Calculated properties

[r²SCAN on HSE06 geometries] monoclinic ZrO2, Mn substitutional on Zr, charge -1, spin 2, about C1 symmetry, nucleus: Zr with 7 O at 2.06 to 2.31 Å, 3.3 Å from the atom with the most spin (remark: hardly checked against measurements for such a metal; the isotropic part is numerically unsure by about 3 MHz; the isotropic part lacks core polarization; in a test radical the isotropic part was over 25% off the all-electron value): isotropic hyperfine parameter a for zirconium-91 = -1.67 MHz
[PBEsol on HSE06 geometries] monoclinic HfO2 (P21/c), Zr on Hf's site next to interstitial N, charge 0, spin 1/2, about C1 symmetry, nucleus: Zr with 7 O at 2.05 to 2.32 Å and 1 N at 2.73 Å, part of the defect, 2.73 Å from the atom with the most spin (remark: this charge is never the stable one; the isotropic part is numerically unsure by about 3 MHz; the isotropic part lacks core polarization): isotropic hyperfine parameter a for zirconium-91 = 2.96 MHz
[r²SCAN on HSE06 geometries] ordered Hf0.5Zr0.5O2 (Pc), pair made of a Si substitutional on Hf and an O vacancy defect, polar orthorhombic phase, Hf and Zr in alternate (001) planes, charge +1, spin 1/2, on the O site with 2 Hf and 2 Zr at a mean 2.19 Å, about C1 symmetry, nucleus: Zr with 6 O at 2.06 to 2.27 Å, 3.4 Å from the atom with the most spin (remark: hardly checked against measurements for such a metal; this charge is never the stable one; much of the isotropic part may be the PAW potential's error; the isotropic part is numerically unsure by about 3 MHz; the orbital term is left out, and may be large; the isotropic part lacks core polarization; in a test radical the isotropic part was over 25% off the all-electron value): isotropic hyperfine parameter a for zirconium-91 = -4.99 MHz